Computed values

isolated slab with 7 metal-atom layers built from bulk P21/c Hf<sub>0.5</sub>Zr<sub>0.5</sub>O<sub>2</sub> in the (100) orientation, Hf and Zr in alternate planes, bare | r2SCAN+rVV10 (remark: not checked against measurements) | effective coordination number in cation layer 7 (counted from the face with the higher vacuum level) 4.7
vacuum-separated ZrO<sub>2</sub> (011) slab containing 8 cation planes and constructed from the non-centrosymmetric orthorhombic structure (space group Pca2_1), polar axis c, 1×2 cell, with 1 × (F⁻ added on the positive face and O replaced by F on the negative face) per 76 Å² cell | r2SCAN+rVV10 (remark: not checked against measurements; it may have no barrier to the lower form; only metastable) | effective coordination number in cation layer 7 (counted from the polarization's positive face) 6.2 | effective coordination number in cation layer 8 (counted from the polarization's positive face) 5.2
vacuum-separated HfO<sub>2</sub> (011) slab containing 8 cation planes and constructed from the non-centrosymmetric orthorhombic structure (space group Pca2_1), polar axis c, with 1 × (O replaced by 2 F) on each face per 37 Å² cell | r2SCAN+rVV10 (remark: not checked against measurements; it may have no barrier to the lower form; only metastable) | effective coordination number in cation layer 7 (counted from the polarization's positive face) 7.1 | effective coordination number in cation layer 8 (counted from the polarization's positive face) 5.8